Computed values

gas-phase reaction Al(CH2CHCH2)(N(CH3)2)2 → Al(N(CH3)2) + CH3N(CH3)CH2CHCH2 | transition-state theory on ωB97M(2)//PBE0-D3(BJ) with Lindemann falloff (remark: the same calculation in ωB97M-V missed its lab check on main-group rates; the saddle lies below the separated products) | log10 k (s⁻¹) at 300 °C in 100 Pa N2: -4.4
gas-phase reaction SiF(CH3)3 → SiF(CH2)(CH3) + CH4 | transition-state theory on PBE0-D3(BJ) with Lindemann falloff (remark: the same calculation in ωB97M-V missed its lab check on main-group rates) | log10 k (s⁻¹) at 300 °C in 100 Pa N2: -18.9
inward diffusion of H at the Pd(100) surface, 1.6 H atoms/nm², from its most stable site up to 2.15 Å deep to that 2.15 to 4.3 Å deep, no tunneling | rev-vdW-DF2 + harmonic transition-state theory | log₁₀ rate constant (s⁻¹) at 200 °C: 10.7 | log₁₀ rate constant (s⁻¹) at 300 °C: 11.1 | log₁₀ rate constant (s⁻¹) at 400 °C: 11.5
hydrogenated amorphous SiCN with 39 atomic percent hydrogen (simulated as Si36N22C28H54), reaction Si-N + H2 → Si-H + H-N of one molecule with one Si-N bond, at one 1.77 Å bond picked for a low product, with the attacked Si bonded to 1 H, 1 N and 2 C, and the leaving N to 1 H and 2 Si at angles of 114° and 121° to the bond | transition-state theory on r²SCAN+rVV10 (remark: not checked against measurements; the glass is a bond-switching model; may be several orders of magnitude too high; no tunnelling or back reaction) | lg k at 25 °C (rate constant k in s⁻¹, reactant molecule already beside the bond): -28.9 | log10 of the reaction rate per bond in s⁻¹ at 25 °C, in equilibrium with the gas at 1 bar: -30.9